DFT results

Task: estimate the r2SCAN meta-GGA result for an interstitially incorporated O₂ molecule in amorphous InGaZnO₄ prepared by melt quenching at 270 K/ps (mean over sites beside voids) (remark: a learned potential made the glass; not checked against measurements, and a related check on crystals missed).
Answer: transition level (0/-2) below E_c 0.37 eV, acceptor level (0/-1) below E_c 0.53 eV and double acceptor level (-1/-2) below E_c 0.19 eV